Calculated properties

- Cs2 Np2 Rh1 Se6 (P-1): r2SCAN+rVV10 average net Bader charge per Cs atom 0.79 e, average net Bader charge per Rh atom 0.40 e, average net Bader charge per Np atom 1.82 e, average net Bader charge per Se atom -0.94 e
- Bi2 La4 Se1 Sn1 (P2/m): r2SCAN+rVV10 D(EF) 0.13 per eV per atom
- BaNiSb2 (Cmcm): r2SCAN+rVV10 D(EF) with spin-orbit interaction 0.35 per eV per atom
- C12H22CdCl2N4S2 (P-1): r2SCAN+rVV10 average net Bader charge per N atom -1.26 e, average net Bader charge per H atom 0.12 e, average net Bader charge per Cd atom 1.23 e, average net Bader charge per C atom 0.20 e, average net Bader charge per S atom 0.16 e, average net Bader charge per Cl atom -0.71 e